DFT results

At the r2SCAN level, the (110) tetragonal Sc5IrIn4 surface in P4/mmm (8.9-Å-thick slab) (remark: doubtful: a missing or small moment may come from starting with too little spin, or none) shows a max. atomic spin moment m_s of 0.422 μ_B.
At the LDA level, the (0001) hexagonal ZrZn3 surface in P63/mmc (6.5-Å-thick slab) shows a vacuum work function of 4.3 eV.